Computed values

At the LAK on r2SCAN geometries level, an O atom (bonded to 1 In, 1 Ga and 1 Zn; 2.89 Å from the defect) at an O vacancy holding two H (charge 0; as two H on metals; the missing O was bonded to 1 In, 1 Ga and 2 Zn; nearest metals Ga at 1.8 Å, Zn at 2.0 Å, In at 2.2 Å, Zn at 2.3 Å and In at 3.6 Å) in amorphous InGaZnO4 (cooled at 270 K/ps) (remark: such values missed their lab check; a learned potential made the glass) shows a quadrupole coupling C_Q of ¹⁷O of 5.10 MHz.